DFT (r2SCAN) gives an O atom (bonded to 3 In and 1 Zn; 3.27 Å from the defect) at interstitial H (charge +1; as a hydroxyl; nearest metals In at 2.5 Å, In at 2.6 Å, In at 2.7 Å, In at 2.8 Å and In at 3.2 Å) in a-InZnO (In:Zn = 5:1) (remark: such values missed their lab check; a learned potential made the glass) a C_Q(¹⁷O) of 1.38 MHz and an EFG asymmetry parameter η of 0.70.

ωB97M-V/C-PCM//B3LYP-D4 predicts that Si–O bond cleavage in Si(OH)₃-OSi(OH)₃ (a cluster model of SiO₂) by HF in aqueous solution (etchant 1 mol dm⁻³, 1 additional explicit solvent water, associative mechanism) (remark: this method missed its lab check) has a Gibbs energy of the third reaction intermediate (adduct) minus the summed Gibbs energies of the individual reactants at 25 °C of 35.1 kJ/mol and a free energy of the product complex with respect to the isolated reactants at 25 °C of 8.8 kJ/mol.

DFT (r2SCAN) gives the Fᵢ–Oᵢ complex in diamond-cubic germanium (at the measured lattice, charge +1, Cs symmetry, local vibrational mode: the 4th highest of 4) a harmonic vibrational wavenumber of 315 1/cm.

rev-vdW-DF2 gives O3 adsorbed on Rh(211) precovered with 1.7 (MeCp) per nm² (1.78 nm² cell) (remark: an adsorbed state may be short-lived; it may split as it lands; the layer has a lower arrangement that the search missed) a shortest O-Rh distance (adsorbate O, surface Rh) of 1.94 angstrom and an intra-adsorbate O–O bond length of 1.42 angstrom.

rev-vdW-DF2//r²SCAN+rVV10 gives the 2×1 dimer-reconstructed (100) face of Si₀.₅Ge₀.₅, with one H bonded to each dimer atom, once it has adsorbed 13.1 × 10¹⁴ O cm⁻² (surface unit cell of 1.23 nm²) (remark: a rebuilt layer, which a real surface needn't reach; one random arrangement of the alloy; r2SCAN+rVV10 missed its lab check on level shifts) a modification-induced vacuum level shift, measured against the potential deep inside the slab of 0.40 eV.

PBEsol on r²SCAN+rVV10 geometries predicts that a coherent, periodic multilayer of rock-salt-type MgO and CaO with layers parallel to (111) (alternating 2 and 2 cation layers, zero stress, space group R3̄m, pseudocubic axes with a ≤ b ≤ c) (remark: not checked against measurements) has an average a-axis dynamical effective charge of magnesium of 2.10 e, a mean Mg BEC along b of 2.10 e, an average Born effective charge of Mg along the c axis of 2.10 e, an average a-axis dynamical effective charge of calcium of 2.31 e, a mean Ca BEC along b of 2.31 e and an average Born effective charge of Ca along the c axis of 2.31 e.

rev-vdW-DF2 gives *CH₃NH₂ → *CH₃NH + *H on NiAl(100) (Al-terminated) a r(N···H) of the scissile bond in the transition structure of 1.52 angstrom, a ν_imag of the transition state (magnitude, slab frozen) of 1216 1/cm, a Bader charge on the adsorbate in the transition state (net) of -0.91 e and a zero-point energy contribution to the forward activation barrier of -0.24 eV.

DFT (r2SCAN) gives the S(C)–Fᵢ complex in 4H-carborundum in P6₃mc, #186 (lowest-energy configuration for each charge state) (remark: not checked against measurements) a relaxation volume of the defect with charge -1, electron chemical potential at the VBM of 18.7 Å^3, a relaxation volume in charge state -1 with the Fermi level at the conduction band minimum of 18.3 Å^3, a strain derivative of the defect formation energy, dE_f/dε, for biaxial tension in the (001) plane, q = -1, EF at the VBM of -454 meV/%, a rate of change of the formation energy with uniaxial-stress tensile strain along [100], q = -1, Fermi energy at the valence band edge, lowest value over orientations of -190 meV/% and a formation energy change per unit tensile strain under [100] uniaxial stress, highest value over orientations, q = -1, EF at the valence band maximum of -166 meV/%.

ωB97M-V/C-PCM//B3LYP-D4 gives H₃PO₄-assisted hydrolysis of the Si–N bond in the silicon nitride cluster model SiF₃-NHSi(OH)₃ in aqueous solution (second alternative to the lowest reaction path found, via an associative mechanism, 3 extra explicit waters, c(etchant) = 1 mol/L) (remark: this method missed its lab check; ωB97M-V's Si-N barriers are far below those from measured etch rates) an activation free energy at 25 °C (largest rise from the reactants or any earlier minimum) of 72.8 kJ/mol.

PBE0-D3(BJ)//ωB97X-D3(BJ) predicts that gaseous MnEt(CO)4 (name: tetracarbonyl(ethyl)manganese) (remark: not checked against measurements; the double hybrid and the other functionals disagree) has an IP_vert of 8.10 eV and an AIE of 7.76 eV.

non-spin-polarized r²SCAN+rVV10//rev-vdW-DF2 in VASP gives the reaction Si2Cl6* → SiCl2SiCl3* + Cl* on C54-TiSi2(131) (remark: the same calculation in rev-vdW-DF2 missed its lab check; these minima needn't be the lowest) an Ea,fwd (from the adjacent pre-TS minimum) of 0.152 eV and a reverse barrier from the local minimum just after the transition state of 1.419 eV.

harmonic transition-state theory on r²SCAN+rVV10//rev-vdW-DF2 gives the reaction Al(C2H5)2* → Al(C2H5)* + C2H5* on Al/Cu-terminated θ-CuAl2(101) (remark: the same calculation in rev-vdW-DF2 missed its lab check on barriers) a 200 °C forward rate constant, log10(k/s⁻¹) of 9.7, a 300 °C forward rate constant, log10(k/s⁻¹) of 10.1, a 400 °C forward rate constant, log10(k/s⁻¹) of 10.4 and a common logarithm of the rate constant of the back reaction in s⁻¹ per site, at 300 °C and unit coverages of 7.2.

HSE06 on r²SCAN geometries predicts that a Zn atom (bonded to 3 O and 1 H; to 4 O without the defect; 1.98 Å from the defect) at an O vacancy holding one H (charge +1; as H on metal; the missing O was bonded to 1 In and 3 Zn; nearest metals In at 1.8 Å, Zn at 2.1 Å, Zn at 2.3 Å, Zn at 3.1 Å and Zn at 3.3 Å) in a-InZnO (In:Zn = 1:1) (remark: such values missed their lab check; a learned potential made the glass; includes a lasting rearrangement of the glass) has a ⁶⁷Zn quadrupole coupling C_Q (eQV_zz/h) of -39.1 MHz.

DD-PBE0 on HSE06 geometries predicts that the Mo(Ga) defect in monoclinic gallium sesquioxide (charge +2, spin 1/2, on the Ga site with 6 O at a mean 2.00 Å, about Cs symmetry, nucleus: Mo with 6 O at 1.90 to 2.09 Å, part of the defect and with the most spin) (remark: transition-metal guests' couplings missed their lab check; the orbital term is left out, and may be large) has an isotropic hyperfine coupling constant a_iso of ⁹⁵Mo of 80.8 MHz and a molybdenum-95 axial hyperfine coupling b (A∥ = a + 2b) of 35.1 MHz.

HISS predicts that interstitial Cl in amorphous In-Ga oxide (In:Ga = 3:1) (at a site where it rests at charge -1 as a chloride ion, with Cl bonded to In at 2.56 Å, In at 2.60 Å, Fermi level at the conduction band minimum, against ½Cl2) (remark: a learned potential made the glass; not checked against measurements; one site in one model) has a charged-state formation energy (q = -1) of -0.59 eV.

DD-PBE0 on r²SCAN geometries gives an extra Fe atom in amorphous HfO2 (charge +2, Fermi level at mid-gap, mean over cells' lowest sites) (remark: not checked against measurements; a learned potential made the glass; the glass settled further in some cells) a solution energy relative to a free iron atom of -4.02 eV.